Calculated properties

Within r2SCAN, rhombohedral Al₂CO [R-3m] (remark: without LO-TO splitting) is found to have an ω_max(Γ) of 786 cm-1.

Experimentally, MgTe (P63mc) has a band gap of 3.49 eV (β, wurtzite, direct). wurtzite MgTe was studied in GLLB-SC, where its calculated E_g^dir equals 4.540 eV.

orthorhombic WRuCoNi [Pmmm] (ε_biax = +3% in the (001) plane) was studied in rev-vdW-DF2, where its calculated band gap equals 0.00 eV.

Within HSE06, tetragonal VRu₂Zn [P4/mmm] is found to have a mean density of states in a window of roughly ±0.2 eV centred on E_F of 0.470 states/eV per atom, an average v_F of 4.702 10⁵ m/s, an isotropic shear modulus μ (Hill approximation) of 103.6 GPa, a Hill-averaged Young's modulus of 271.4 GPa, a single-crystal elastic constant C11 of 414.1 GPa and a single-crystal elastic constant C12 of 166.7 GPa.